formula	symmetry	case	theory	remark	surface energy σ [J/m^2]	expt.
Sn₂CuAu(010) slab	Imm2	5.3 Å thick film	DFT (PBE)	-	0.86	-
chalcopyrite MgSiN2	I-42d	(110) surface, 9.8 Å film	DFT (PBEsol)	-	2.22	-
Nb₂AsP(010) slab	Imm2	6.9 Å thick film	DFT (PBEsol)	doubtful: it includes the strain energy of another functional's geometry	2.66	-
CdBiS2Br	C2/m	(100) surface, 6.6 Å film	MACE-MPA-0+D3(BJ) (machine-learned potential)	-	0.63	-
B2 ZnAu(110) slab	Pm3̄m	13.5 Å thick film	WC	doubtful: it includes the strain energy of another functional's geometry	1.22	-
HgZnMgTe₃(100) slab	Imm2	6.7 Å thick film	DFT (PBEsol)	-	0.30	-
Hf2Ag	I4/mmm	(100) surface, 6.4 Å film	DFT (PBE)	-	1.79	-
cobalt metal(001) slab	Fm3̄m	3.5 Å thick film	SevenNet-0 (machine-learned potential)	-	2.15	Co (Fm-3m): mean surface energy = 2.282 J/m² (high temperature, near melting point)
SrCaZn4P4	C2/m	(010) surface, 8.0 Å film	r²SCAN+D3(BJ)-ATM	-	0.94	-
Ni₃Cr(112̄0) slab	P6̄m2	4.9 Å thick film	DFT (PBEsol)	doubtful	2.88	-
Sr2Bi	I4/mmm	(100) surface, 7.5 Å film	PBE+D3	doubtful: it includes the strain energy of another functional's geometry	0.60	-
In₂NP(112̄0) slab	P3m1	9.7 Å thick film	PW91	-	0.40	-
C16 NiZr₂(101) slab	-	8.2 Å thick film	r2SCAN meta-GGA	doubtful: it includes the strain energy of another functional's geometry	1.86	-
Ga2AlSb3	Imm2	(010) surface, 13.0 Å film	PET-OMat-S (machine-learned potential)	-	0.44	-
Fe6AlAsN2	I-42m	(100) surface, 5.2 Å film	DFT (PBE)	-	1.59	-
β-strontium disilicide(110) slab	I4₁/amd	6.3 Å thick film	SevenNet-0 (machine-learned potential)	-	0.49	-